DFT results

reaction Ir(EtCp)(chd)* + O* → Ir(chd)* + cyclo[C(CH2CH3)(O)CHCHCHCH]* on Ir(211), chd: 1,3-cyclohexadiene by harmonic transition-state theory on r2SCAN+rVV10//rev-vdW-DF2 (remark: the same calculation in rev-vdW-DF2 missed its lab check on barriers; a much lower path may exist; only an estimate, as no saddle converged) => log10 of the reverse rate constant in s⁻¹ at 300 °C, per site at unit coverages -25.0
reaction TiO(CH3CH(CH3)O)3* → Ti(CH3CH(CH3)O)3* + O* on N/Ti-terminated TiN(100) by harmonic transition-state theory on RPBE//rev-vdW-DF2 (remark: a lower minimum than the products' lies just after the saddle) => log10 of the reverse rate constant in s⁻¹ at 300 °C, per site at unit coverages 3.8